According to r2SCAN meta-GGA, substitutional zinc on an tantalum site in a-TaN (mean of the per-site values) (remark: not checked against measurements; a learned potential made the glass; only 1 site gave a value; sites were chosen for an easy hop of the host's atom) has a ΔE‡ for the hop into a neighboring Ta vacancy of 0.12 eV. At the RPBE on r2SCAN geometries level, substitutional iridium on an tantalum site in a-TaB$_{2}$ (mean of the per-site values) (remark: not checked against measurements; a learned potential made the glass; sites were chosen for an easy hop of the host's atom) shows a ΔE‡ for the hop into a neighboring Ta vacancy of 0.75 eV. According to r2SCAN meta-GGA, substitutional tin on an tantalum site in a-Ta$_{50}$Si$_{20}$N$_{30}$ (mean of the per-site values) (remark: not checked against measurements; a learned potential made the glass; some hops end in hardly any well; sites were chosen for an easy hop of the host's atom) has a ΔE‡ for the hop into a neighboring Ta vacancy of 0.67 eV and a vacancy-mechanism activation energy referenced to Ta self-diffusion, ΔE$_{m}$ − E$_{b}$ with E$_{b}$ positive for attraction of -1.68 eV. According to RPBE on r2SCAN geometries, Mo on Ta's site in amorphous Ta4N (mean over sites) (remark: not checked against measurements; a learned potential made the glass; sites were chosen for an easy hop of the host's atom) has a ΔE‡ for the hop into a neighboring Ta vacancy of 1.02 eV.